DFT results

Task: estimate the r²SCAN result for L12 YAl3 in Pm-3m.
Answer: density of states within about 0.4 eV of the Fermi level 0.293 states/eV per atom

Q: What does PW91 give for orthorhombic TaIrSi in #62?
A: The density of states within about 0.4 eV of the Fermi level is 0.320 states/eV per atom.

Task: estimate the GGA-PBE result for tetragonal TiNiSi₂ in #123.
Answer: density of states within about 0.4 eV of the Fermi level 0.537 states/eV per atom

Task: estimate the DFT-LDA result for monoclinic Ta₂Se₃S₂ in #12.
Answer: density of states within about 0.4 eV of the Fermi level 0.317 states/eV per atom

Task: estimate the r²SCAN result for monoclinic PdNiGeSi in #4.
Answer: density of states within about 0.4 eV of the Fermi level 0.321 states/eV per atom

Task: estimate the r²SCAN result for the neutral Ti vacancy in tetragonal ZrTi₂N₃ in #139 (30 atoms per supercell).
Answer: density of states within about 0.4 eV of the Fermi level 0.274 states/eV per atom

Task: estimate the r2SCAN+SOC result for neutral F in an interstitial position in tetragonal ThAgPO in #129 (32 atoms per supercell).
Answer: density of states within about 0.4 eV of the Fermi level 0.222 states/eV per atom

Task: estimate the GGA-PBE result for trigonal IrAl in #156 (with -3% equibiaxial strain applied parallel to (0001)).
Answer: density of states within about 0.4 eV of the Fermi level 0.543 states/eV per atom

Task: estimate the GGA-PBE result for tetragonal Sc₂PBr₃ in #123.
Answer: density of states within about 0.4 eV of the Fermi level 0.327 states/eV per atom

Task: estimate the AM05 result for hexagonal MoSi in #187.
Answer: density of states within about 0.4 eV of the Fermi level 0.420 states/eV per atom

Q: What does DFT-LDA give for cubic Fe₃GaN in #221 (remark: doubtful)?
A: The density of states within about 0.4 eV of the Fermi level is 1.250 states/eV per atom.

Task: estimate the AM05 result for orthorhombic MgCuZn in #74.
Answer: density of states within about 0.4 eV of the Fermi level 0.243 states/eV per atom

Task: estimate the r²SCAN result for Ba3TaTi2O9 in P-3m1.
Answer: density of states within about 0.4 eV of the Fermi level 0.210 states/eV per atom

Task: estimate the DFT-LDA result for Sn substituting for Ga in Mo2GaC MAX phase in P63/mmc (under +1.2% of biaxial strain in the (0001) plane (on the ordered crystal's own axes), 25% Sn).
Answer: density of states within about 0.4 eV of the Fermi level 0.587 states/eV per atom

Task: estimate the PBE+D3(BJ) result for the neutral Si vacancy (site 1 of 6) in monoclinic Si₂CGe in #8 (36 atoms per supercell).
Answer: density of states within about 0.4 eV of the Fermi level 0.143 states/eV per atom

Q: What does SCAN give for a neutral Li-on-In antisite in cubic LiIn in #221 (32 atoms per supercell)?
A: The density of states within about 0.4 eV of the Fermi level is 0.298 states/eV per atom.

Q: What does r²SCAN give for the neutral Si vacancy in tetragonal LiRh₂Si₂ in #127 (30 atoms per supercell)?
A: The density of states within about 0.4 eV of the Fermi level is 0.240 states/eV per atom.

Task: estimate the GGA-PBE result for a Sb-on-S substitution in a sheet of Nb₂CS₂ (doped with 25% antimony).
Answer: density of states within about 0.4 eV of the Fermi level 0.324 states/eV per atom

Q: What does GGA-PBEsol give for the neutral Al vacancy in Heusler TiAlRu₂ in #225 (32 atoms per supercell) (remark: doubtful)?
A: The density of states within about 0.4 eV of the Fermi level is 0.830 states/eV per atom.

Q: What does r²SCAN give for rhombohedral CuZn₂GaSe₄ in #160 (ε_biaxial = +1%, strain plane (0001) in the ordered-cell basis)?
A: The density of states within about 0.4 eV of the Fermi level is 0.215 states/eV per atom.

Q: What does GGA-PBEsol give for a neutral Mn-on-Si antisite in cubic Mn₂FeSi in #225 (32 atoms per supercell) (remark: not the ground state; doubtful)?
A: The density of states within about 0.4 eV of the Fermi level is 0.987 states/eV per atom, the spin polarisation near the Fermi level is 11.45 %, the net spin moment of the cell is 16.69 μB and the largest spin moment on one atom is 2.067 μB.

Task: estimate the r2SCAN+rVV10 result for trigonal MoSiC₂ in #156.
Answer: density of states within about 0.4 eV of the Fermi level 0.391 states/eV per atom

Q: What does PBE+D3(BJ) give for monoclinic ordered Hf₀.₅Ti₀.₅SSe in #6?
A: The density of states within about 0.4 eV of the Fermi level is 0.195 states/eV per atom.

Q: What does rev-vdW-DF2 give for monoclinic NbSe₂ in #8 (remark: doubtful)?
A: The density of states within about 0.4 eV of the Fermi level is 0.729 states/eV per atom.